crystal; space group; theory; remark; result
CaSb3O4Br3; I4mm; r²SCAN+rVV10 shifted to the HSE06 gap; -; "ordinary refractive index at 589 nm 2.63; refractive index n_c at 589 nm 2.44"
Rb2CeCl6; P-3m1; r²SCAN+rVV10; -; E_form -2.37 eV/atom
orthorhombic As₂CaSr₂; Ibam, No. 72; r²SCAN+rVV10; -; "E_above_hull 56 meV/atom; E_coh 3.77 eV/atom; theoretical density 3.82 g cm⁻³"
triclinic AgK₂O₂₆S₈; P-1, No. 2; DFT (r2SCAN); -; local magnetic moment on Ag 0.47 μB
orthorhombic In₂Pd₅Pt; Pbam, No. 55; DFT (r2SCAN); -; "unscreened plasma frequency 4.57 eV; RMS Fermi velocity 4.17 ×10⁵ m/s; λ × ρ_0 11.6 ×10⁻¹⁶ Ω m²; minimum plasma energy ħω_p 4.47 eV; maximum plasma frequency 4.69 eV; best-axis ρλ 11.3 ×10⁻¹⁶ Ω m²"
orthorhombic Ca₃MnN₄; Pmn2₁, No. 31; DFT (r2SCAN); elastically unstable; theoretical density 3.11 g cm⁻³
La2Ga7Al; P-4m2; DFT (r2SCAN); -; "number of electrons in occupied 4p states per Ga atom 2.1; gallium 4p band centre (filled states only, Fermi level at zero) -3.86 eV; number of electrons in occupied 3p states per Al atom 1.9; aluminum 3p band centre (filled states only, Fermi level at zero) -4.06 eV"
tetragonal CrTi₂; I4/mmm, No. 139; DFT (r2SCAN); -; "interband ε_2 at 0.5 eV 35; interband ε_2 at 0.75 eV 33; interband ε_2 at 1 eV 33; interband ε_2 at 1.25 eV 31; interband ε_2 at 1.5 eV 27; interband ε_2 at 2 eV 24"
Rb3AuGe4; Pmmn; r²SCAN with spin–orbit coupling; -; "SOC-induced valence-band spin splitting 0.00 meV; valence-band spin-splitting coefficient α 0.00 eV Å; conduction-band spin splitting 0.00 meV; coefficient α of the linear-in-k spin splitting in the conduction band 0.00 eV Å"
monoclinic Cl₄F₂K₂V; C2/m, No. 12; r²SCAN+U; -; magnetic moment 0.00 μ_B/atom
trigonal B₂F₈NaTl; P-3, No. 147; DFT (r2SCAN); -; "electron density-of-states effective mass 0.95 m0; CB effective density of states at room temperature 2.3e+19 cm^-3; CB1–CB2 separation 1.21 eV; m_h 7.4 m0; m_dh* 14 m0; effective density of states for holes at room temperature 1.2e+21 cm^-3"
C18H13Br; P-1; r²SCAN+rVV10; -; "electron density-of-states effective mass 4.3 m0; CB effective density of states at room temperature 2.2e+20 cm^-3; CB1–CB2 separation 0.09 eV; m_h 3.9 m0; m_dh* 4.2 m0; effective density of states for holes at room temperature 2.1e+20 cm^-3"